Calculated properties

Q: What does PBEsol give for the band of the rock of CH3 bonded to N (the 3rd highest in wavenumber of 3 such; 2 modes per cell) at the reacting site after the step O-Hf(C5H5)(NMe2)2* → O-HfH(C5H5)(NMe2)* + MeN=CH2 (earlier: HfCp(NMe2)3 binds at O-H and loses NMe2 as HNMe2) on hydroxylated α-cristobalite SiO2(101) (single silanols, 4.9 OH/nm²) (supercell cross-section 1.6 nm²) (remark: not checked against measurements; the product may have lower forms)?
A: The IR intensity per cell from the dynamic dipole normal to the surface is 9.6 km/mol.

Q: What does PBEsol give for the band of the umbrella of CH3 bonded to C (mixed with the wag of CH2 bonded to C and N; 6 modes per cell) at the reacting site after the step Hf(NEtMe)4 → Hf(NEtMe)3* + NEtMe* on Si3N4(0001) (β phase, clean surface) (supercell cross-section 1.5 nm²) (remark: not checked against measurements; the product may have lower forms)?
A: The IR intensity per cell from the dynamic dipole normal to the surface is 24 km/mol.

Task: estimate the r2SCAN+rVV10 result for the band of the umbrella of CH3 bonded to C (one mode per cell) at the reacting site after the step Si-H* + Si(nPr)Cl3 → Si-Si(nPr)Cl2* + HCl on H-terminated Si(100)-(2×1) (one H per dimer atom) (supercell cross-section 1.2 nm²) (remark: not checked against measurements; this method's intensities are noisy on Si and Ge, and weak ones by twofold or more; the product may have lower forms).
Answer: IR intensity per cell from the dynamic dipole normal to the surface 3.9 km/mol

Task: estimate the r2SCAN+rVV10 result for the band of the Al-O stretch of OH bonded to two Al (mixed with the motion of the slab's own bonds; one mode per cell) at the reacting site after the step O-HfCl3* + H2O → O-HfCl2(OH)* + HCl (earlier: HfCl4 binds at O-H and loses Cl as HCl) on hydroxylated α-Al2O3(0001), with 15.3 bridging OH per nm² (1.4 nm² cell) (remark: not checked against measurements; the product may have lower forms; less sure, as it couples to atoms that were held).
Answer: IR intensity per cell from the dynamic dipole normal to the surface 5.8 km/mol

Task: estimate the r2SCAN+rVV10 result for the band of the scissor of NH2 bonded to two Hf (4 modes per cell) on aminated monoclinic HfO2(001), with 3.8 bridging NH2 and 3.8 bridging OH per nm² (supercell cross-section 1.1 nm²) (remark: not checked against measurements).
Answer: IR intensity per cell from the dynamic dipole normal to the surface 91 km/mol

Task: estimate the PBEsol result for the band of the bend of AsH bonded to As and two Ga (the lower in wavenumber of 2 such; 4 modes per cell) on GaAs(100)-(2×2), ending in As dimers with one H each (1.3 nm² cell) (remark: not checked against measurements).
Answer: IR intensity per cell from the dynamic dipole normal to the surface 0.0 km/mol

Task: estimate the r2SCAN+rVV10 result for the band of the antisymmetric Al-N stretch of N bonded to two Al and Mo (mixed with the skeletal bend at Mo bonded to Cl, N and two O; one mode per cell) at the reacting site after the step MoO2Cl2 → MoO2Cl* + Cl* on bare AlN(10-10) (supercell cross-section 0.9 nm²) (remark: not checked against measurements; the product may have lower forms).
Answer: IR intensity per cell from the dynamic dipole normal to the surface 0.0 km/mol

Q: What does rev-vdW-DF2 give for the band of the symmetric Mo-O stretch of O bonded to Mo (one mode per cell) at the reacting site after the step O-H* + MoO2Cl2 → O-MoO2Cl* + HCl on Ge(100)-(2×1), with one OH and one H on each dimer, and every OH on the same side of the row (1.3 nm² cell) (remark: not checked against measurements; the product may have lower forms)?
A: The IR intensity per cell from the dynamic dipole normal to the surface is 1.0 km/mol.

Task: estimate the PBEsol result for the band of the wag of NH2 bonded to two Mo (one mode per cell) at the reacting site after the step NH3 → NH2* + H* (NH3 dissociates at a bond to H) on bare Mo(110) (1.1 nm² cell) (remark: not checked against measurements; the product may have lower forms).
Answer: IR intensity per cell from the dynamic dipole normal to the surface 0.0 km/mol